DFT results

crystal & symmetry & theory & electrons per atom (filled shells, Mn 3d) & band centre from the Fermi level (filled shells, Mn 3d) [eV] & electrons per atom (filled shells, Al 3p) & band centre from the Fermi level (filled shells, Al 3p) [eV] \\
\hline
Al$_{13}$Mn$_2$ & P-1, triclinic & r²SCAN & 6.1 & -2.21 & 2.1 & -4.22 \\